Hf2NbMo3 (space group R-3m), Ta substituting for Hf, 1 in 8 by TM → average DOS within approximately ±0.4 eV of the Fermi level 0.631 states/eV per atom
NbW5Mo2 (space group C2/m), neutral W vacancy defect (next to 2 Mo, 1 Nb and 5 W), 24 atoms/cell by r2SCAN+SOC → average DOS within approximately ±0.4 eV of the Fermi level 0.533 states/eV per atom
WRuO4 (space group Cmmm) by optB88-vdW → average DOS within approximately ±0.4 eV of the Fermi level 0.482 states/eV per atom
HfWSi (space group Pnma), Hf-site Zr, 1 out of 8 by DFT (r2SCAN) → average DOS within approximately ±0.4 eV of the Fermi level 0.368 states/eV per atom
Ta11Nb (space group C2/m) by DFT (r2SCAN) → average DOS within approximately ±0.4 eV of the Fermi level 1.292 states/eV per atom
TaNb2W2Mo (space group Amm2), neutral Nb vacancy (14-fold site), 24-atom cell by r2SCAN+SOC → average DOS within approximately ±0.4 eV of the Fermi level 0.746 states/eV per atom
Sr2PtPd3Si4 (space group C222) by DFT (LDA) → average DOS within approximately ±0.4 eV of the Fermi level 0.476 states/eV per atom
Ca5Bi3O12 (space group P-62m), neutral Bi interstitial, 40 atoms/cell by r2SCAN+D3(BJ)+SOC → average DOS within approximately ±0.4 eV of the Fermi level 0.149 states/eV per atom